First-principles data

TaAl3 (I4/mmm) (D0₂₂, shear on (001) along [010] at 8 GPa confining pressure, other stresses relaxed, stress and strain zeroed at the hydrostatic state) was studied in DFT (r2SCAN) (remark: not checked against measurements; approximate; only a few wavevectors were tested), where its true stress at the onset of the first instability (soft phonon mode) equals 22.1 GPa and its shear strain (engineering) at the first loss of stability equals 22.1 %.
Within DFT (r2SCAN), NiSi2 (Fm-3m) (cubic fluorite phase, [111] tensile loading, zero lateral and shear stresses) (remark: not checked against measurements; approximate; only a few wavevectors were tested) is found to have a true stress at the onset of the first instability (soft phonon mode) of 26.5 GPa and a relative elongation ΔL/L0 at the first loss of stability of 27.2 %.
Within DFT (r2SCAN), RuAl (Pm-3m) ([210] tensile deformation with full transverse and shear relaxation) (remark: not checked against measurements; approximate; only a few wavevectors were tested) is found to have a true stress at the onset of the first instability (soft phonon mode) of 29.7 GPa and a relative elongation ΔL/L0 at the first loss of stability of 16.6 %.
Within DFT (r2SCAN), Ru (Fm-3m) (relaxed [100] tensile loading at a fixed hydrostatic pressure of 8 GPa, with the pressurized crystal as the stress and strain reference) (remark: not checked against measurements; approximate; only a few wavevectors were tested) is found to have a true stress at the onset of the first instability (soft phonon mode) of 26.7 GPa and a relative elongation ΔL/L0 at the first loss of stability of 7.6 %.